Computed values

- α-cristobalite SiO2(101) surface with 4.9 NH2/nm², band of the Si-N stretch of NH2 bonded to Si (mixed with the motion of the slab's own bonds; 7 modes per cell), cell area 1.6 nm²: rev-vdW-DF2 (remark: such values missed their lab check in r2SCAN+rVV10; one of several forms of this termination) intensity-weighted band centre (harmonic) 844 cm^-1
- gas-phase dissociative attachment (e + Hf(SiH3)Cl3 → SiH3 + HfCl3⁻): B2GP-PLYP-D3(BJ)//ωB97X-D3(BJ) (remark: not checked against measurements) thermodynamic threshold energy at 0 K 1.38 eV
- AlPd in P2_13, no. 198, (201) facet, outer planes as cut: Al/Pd/Pd/Pd at depths of 0.0/0.2/0.4/0.8 Å: RPBE//rev-vdW-DF2 (remark: not checked against measurements) work function φ 4.27 eV
- gaseous BCl2(NSi2H6), name: dichloro(disilylamino)borane: binary-encounter-Bethe (BEB) theory on Hartree-Fock orbitals with an ωB97M-V threshold (remark: not checked against measurements) total electron ionization (EI) cross-section maximum 16.9 Å², energy of the electron-impact ionisation cross-section maximum 70 eV
- clean (110) surface of tungsten, bis(diethylamino)silane adsorbed on a full inhibitor layer of (dimethylamino)trimethylsilane (bound by SiMe3(NMe2) → SiC5H14N* + ½ H2; 2.0 per nm²), 1.48 nm² supercell: transition-state theory on r2SCAN+rVV10 (remark: not checked against measurements; it binds more strongly between the inhibitors; rates may be too high at low temperature; with estimated vibrations) log10 of the molecular desorption rate constant in s⁻¹ at 150 °C 12.6
- gallium zinc oxide (amorphous, 1 Ga per 2 Zn), Zn atom (neighbours O at 1.92, 1.99, 2.02 and 2.04 Å; H at 1.74 Å; nearest metal Zn at 2.82 Å; 1.74 Å from the defect) at interstitial H (charge 0; as H on metal; nearest metals Zn at 1.7 Å, Zn at 1.8 Å, Zn at 1.9 Å, Zn at 2.8 Å and Zn at 3.5 Å): LAK on r2SCAN geometries (remark: a learned potential made the glass; the structure isn't a minimum in HSE06; this form is never the stable one in HSE06) local s spin magnetization inside the PAW sphere -0.008 electrons, atomic p spin population (PAW sphere) -0.007 electrons, d-orbital spin population in the atom's PAW sphere 0.059 electrons
- molybdenum (Mo) in Im-3m, no. 229, Sn on Mo's site at the 1/2⟨111⟩ edge dislocation, 1/2⟨111⟩(110) slip system, dislocation line along ⟨112⟩, one defect every 7.7 Å along the dislocation: DFT-PBEsol bulk value of the shortest Sn bond length 2.78 Å, Löwdin partial charge of Sn in bulk material -0.34 e
- polar orthorhombic HfO2 whose cation sites are 3.12% Y and 3.12% Sc, with 1.56% of the O sites vacant to compensate, fully relaxed, one Hf30YScO63 SQS, uniform shift-across (SA) switching path through Pbcm, O passing through the cation planes: DFT (LDA) (remark: not checked against measurements) transition-state energy for polarization switching, relative to the initial polar state 162.3 meV per formula unit, reaction energy of polarization switching, E_final − E_initial, without dopant rearrangement 2.8 meV per formula unit, ferroelectric polarization Ps along c, half of the total reversal 2P_s 66.9 μC cm⁻²
- Pd2Al3 in P-3m1, jump of one host Pd atom into a neighboring Pd vacancy, 4.3 Å jump with fractional vector 0.33, 0.67, 0.69: r2SCAN + a wind-force scattering model (remark: this method missed its lab check; its sign is often wrong in transition metals; the jump passes through an intermediate minimum) electromigration wind-force coefficient K, Z*_wind × ρ, with j parallel to the jump vector (negative = force in the direction of electron flow) -244 micro-ohm cm, electron-wind coefficient K = Z*_wind ρ for current along c (negative for a push along the electron flow) -200 micro-ohm cm, electromigration wind-force coefficient K, Z*_wind·ρ, current ⊥ c (negative when the force is along the electron flow) -336 micro-ohm cm
- MgAl2O4 spinel in Fd-3m, La on Al's site: r2SCAN with HSE06 band edges + a polaron self-interaction correction E_ZPL (electron capture, initial charge +1) 6.01 eV, Franck–Condon shift for electron capture at charge +1 0.84 eV, mean phonon energy of the q → q − 1 electron-capture transition with q = +1 75 meV, S (Huang–Rhys, lower bound) for e⁻ capture at q = +1 11.2, classical electron capture barrier ΔEb (initial charge +1) 7.91 eV, photoluminescence linewidth at room temperature for recombination of a conduction-band electron with the defect in charge state +1 0.63 eV
- clean NiSi(010) slab (Miller indices referred to the Pnma cell with b shortest), surface Si atom (bonded to 4 Ni and Si, and to Cl of the adsorbate; level with the adsorbate-free surface's top heavy atom; one of 2 alike) beside intact adsorbed TiCl4, adsorbed at a surface density of 0.89 × 10¹⁴ per cm²: r2SCAN+rVV10 (remark: the thin slab distorts; the surface is metastable, as it has a lower form; may be in another magnetic state; at best metastable, as a reacted form is lower) distance from Si to its nearest bonded Ni neighbour 2.25 Å, d_max(Si–Ni) 2.41 Å, length of the Si–Si bond 2.47 Å, interatomic distance of the Si-Cl bond (substrate to adsorbate) 2.19 Å
- pseudomorphic copper on aluminum (100), coverage of 1 monolayer: r2SCAN+rVV10 work function Φ 4.33 eV, minimum first-layer–substrate Al distance 2.49 Å, magnitude of the Hirshfeld spin moment per top-layer atom 0.00 μ_B, surface-layer d-band centre with respect to the Fermi level -3.15 eV
- vacancy-compensated Ge-doped rocksalt Al0.75Sc0.25N (Ge on 18.8% and vacancies on 6.25% of all cation sites), relaxed lattice parameters and positions (zero stress), one Al24Sc12Ge9N48 SQS, no configurational averaging: r2SCAN+rVV10 (remark: this method missed its lab check) energy relative to the wurtzite-type (B4) structure 195.2 meV per formula unit
- InGaZnO4 in a low-density amorphous state at 5.24 g/cm³, O atom (bonded to 1 In and 2 Ga; 3.85 Å from the defect) at an O vacancy (charge 0; the missing O was bonded to 2 Ga and 2 Zn; nearest metals Ga at 1.5 Å, Ga at 1.6 Å, Zn at 2.5 Å, Zn at 3.3 Å and Zn at 3.6 Å): LAK on r2SCAN geometries (remark: such values missed their lab check; a learned potential made the glass) ¹⁷O quadrupolar coupling constant C_Q 4.55 MHz
- AlB2-type scandium diboride in P6/mmm, no. 191: DFT (r2SCAN) (remark: not checked against measurements) electron-phonon mass enhancement parameter λ 0.318, a-axis transport EPC constant 0.366, transport EPC constant λtr (c axis) 0.363, logarithmically averaged phonon energy ħω_log 53.5 meV
- alpha-trisilicon tetranitride in P31c, no. 159, Re_{Si}, Wyckoff position 6c, coordinated by 4 N at an average distance of 1.74 Å: r2SCAN with HSE06 band edges (remark: spin-orbit coupling matters here, and is left out; less sure for a partly filled d or f shell; an unsure finite-size correction; the carriers may be the host's own; a charge may not be stable; the host's gap may be too narrow) transition level (-3/-4) above Ev 5.81 eV, transition level (-3/-4) below Ec 0.32 eV
- gaseous FeCpEt(CO), name: carbonyl(cyclopentadienyl)(ethyl)iron: ωB97M-V without VV10//ωB97X-D3(BJ) (remark: a ground state's spin is unsure) net dipole moment 1.80 D
- (001)Si/SiO2 structure (model no. 4), O atom (bonded to 2 Si at 1.64 Å with an angle of 130°; 3.6 Å from the defect's centre; 1.2 Å into the amorphous SiO2 from the interface) at a Si dangling bond (backed by three Si, a model of the Pb1 centre) (charge 0; spin moment 1 μB; 0.8 Å into the Si from the interface) in a stack: PBEsol ΔSCF on HSE06 geometries (remark: atoms' shifts narrowly missed their lab check; one small model of the interface; the mean of any spin-split line) O 1s BE shift (reference: mean peak position inside the amorphous SiO2, defect absent) -0.68 eV
- nitrogen substituting for oxygen in amorphous In2O3, 4-fold O site, pre-defect In–O distances 2.17/2.18/2.29/2.37 Å: DFT (r2SCAN) (remark: a learned potential made the glass; not checked against measurements, and a related check on crystals missed; a single hole may be bound too weakly; one site in one model; in a larger cell the conduction band may take its electrons) acceptor level (0/-1) below Ec -0.28 eV, acceptor level (0/-1) above Ev 1.37 eV
- an O vacancy with added F near the interface of amorphous HfO2 on amorphous InGaZnO4, 5.7 Å into the amorphous HfO2 from interface 1: HISS (remark: one site in one model; a lower structure may be missing; not checked against measurements) Eb(F) at EF = EV of a-InGaZnO4 (vs. free F atom, Eb > 0 means bound) 1.72 eV, energy required to remove the F atom to a free atom, with the Fermi level at midgap of amorphous InGaZnO4 3.50 eV, binding energy Eb referenced to an isolated F atom, positive for a bound state, for the Fermi level at the conduction band minimum of amorphous InGaZnO4 5.27 eV
- beta-gallia, nearest-neighbor F_{O}–Vac_{Ga} pair, charge -1, spin 1/2, on the Ga site with 4 O at a mean 1.84 Å and the O site with 3 Ga at a mean 1.91 Å, about Cs symmetry, nucleus: Ga with 4 O at 1.83 to 1.87 Å, 3.23 Å from the atom with the most spin, mean of 2 alike: r2SCAN on HSE06 geometries ⁶⁹Ga nuclear quadrupole coupling eQV_zz/h 15.3 MHz, Voronoi atomic spin population ρ -0.001 electrons
- amorphous indium gallium zinc oxide with an atomic ratio of In:Ga:Zn = 1:2:1, O atom (neighbours Ga at 1.82 Å (which has 4 O), Ga at 2.02 Å (4 O), In at 2.12 Å (5 O); 2.57 Å from the defect) at interstitial H (charge -1; as H on metal; nearest metals Ga at 1.6 Å, Ga at 2.4 Å, Ga at 2.7 Å, Ga at 2.8 Å and Zn at 3.4 Å): LAK on r2SCAN geometries (remark: such values missed their lab check; a learned potential made the glass; usually not the lowest form at this charge) ¹⁷O quadrupolar coupling constant C_Q 3.92 MHz, quadrupole asymmetry parameter η 0.34
- the gas-phase dissociative electron attachment e⁻ + CoH(CO)4 → Co(CO)4 + H⁻: ωB97M-V//ωB97X-D3(BJ) (remark: not checked against measurements; the double hybrid and the other functionals disagree) thermodynamic threshold energy at 0 K 1.74 eV
- amorphous In-Ga-Zn oxide (In:Ga:Zn = 2:2:1), O atom (bonded to 1 In, 1 Ga and 1 Zn; 3.85 Å from the defect) at interstitial H (charge +1; as a hydroxyl; nearest metals In at 2.3 Å, In at 2.6 Å, In at 2.7 Å, In at 2.7 Å and Ga at 3.0 Å): HSE06 on r2SCAN geometries (remark: such values missed their lab check; a learned potential made the glass; includes a lasting rearrangement of the glass; the sign means little, as η is near 1) ¹⁷O quadrupolar coupling constant C_Q 2.94 MHz
- Ni2Y in Fd-3m, no. 227, at the r2SCAN equilibrium geometry: DFT (r2SCAN) ρ₀λ product (constant mean free path approximation) 22.5 ×10⁻¹⁶ Ω m²
- interstitial H at the B20 CoSi(001)/N-terminated TiN(111) interface, Γ = 1/1.15 atoms/nm², 6:15 interface supercell, twisted by 0°, TiN lattice strained 1.5% and -2.4%: DFT-PBEsol (remark: not checked against measurements; an idealized interface, with no sites tried inside the TiN; the interface was relaxed in a higher electronic state) segregation energy for the energetically preferred site, interstitial solute in bulk CoSi as reference (negative = stable segregation) -0.81 eV
- zirconium(III) bromide (ZrBr3) in P6_3/mcm, no. 193: rev-vdW-DF2 (remark: not checked against measurements; has imaginary modes; open d shells are described poorly without a U) Gibbs energy of formation, harmonic approximation, 200 °C, Br2 pressure 1 bar, from solid Zr -1.340 eV/atom, Gibbs energy of formation, harmonic approximation, 300 °C, Br2 pressure 1 bar, from solid Zr -1.283 eV/atom, Gibbs energy of formation, harmonic approximation, 400 °C, Br2 pressure 1 bar, from solid Zr -1.226 eV/atom
- an O vacancy near the interface of amorphous Al2O3 on amorphous InGaZn4O7, 1.4 Å into the amorphous InGaZn4O7 from interface 2, at a site bonded to 2 In + 2 Zn: HISS (remark: one site in one model; shallow levels aren't counted; a lower structure may be missing) stable charge state at the a-InGaZn4O7 VBM 2 e, stable charge state with the Fermi level at the conduction band minimum of a-InGaZn4O7 0.00 e
- gas-phase dissociation MoCl(NMe2)⁻ → Mo(NMe2)⁻ + Cl: ωB97M-V//ωB97X-D3(BJ) (remark: not checked against measurements; a ground state's spin is unsure) fragmentation energy at 0 K 5.00 eV
- alpha-gallium(III) nitride, Pd_{Ga}: DD-RSH-CAM (remark: a charge may not be stable) upper limit of the stable charge-state range 2 e, lowest stable charge state -2 e
- oxygen vacancy (V_O) close to the interface between amorphous ZrO2 and amorphous SiO2, distance to interface 1 = 3.1 Å, in a-SiO2, Si coordination number 2: hybrid DFT (HSE06) (remark: one site in one model; a metastable level; this method missed its lab check; includes rebonding) configuration coordinate displacement ΔQ for the +1/0 transition 18.3 amu^½ Å
- NH2 adlayer on the Pt(111) surface, surface cell area 1.29 nm²: r2SCAN+rVV10//rev-vdW-DF2 average formation energy per adsorbate with respect to NH3 and H2 gases, 11.7 adsorbates/nm² 0.29 eV